First-principles data

Task: estimate the r2SCAN+D3(BJ)-ATM result for C4H6Cl10Ge4 (P-1) (+0.5% uniaxial strain along [010]).
Answer: energy relative to the unstrained structure 0.007 meV per atom and uniaxial stress σ (positive in tension) 0.015 GPa